Task: estimate the r2SCAN meta-GGA result for orthorhombic SrGa₂Se₄ (Cccm).
Answer: mass that the first step gives off as Se 14.5 %